Calculated properties

At the r2SCAN+rVV10 level, Hg3O (P-1, no. 2) (NSP calculation) shows a V/N of 19.9 Å3/atom.